r2SCAN meta-GGA run on (100)-oriented monoclinic PtCu surface (C2/m, monoclinic), 6.6 Å film finished: work function = 4.6 eV
revPBE run on rock-salt MgSe (Fm-3m), (001) surface, 8.2 Å film finished: ionization potential = 5.3 eV